Simulation summary

[DFT (PBEsol)] Ge, F–B complex (Fᵢ–B(Ge)), experimental lattice parameters, charge state 0, Cs symmetry: F-B bond distance at the defect in the 64-site cell with one k-point = 1.470 Å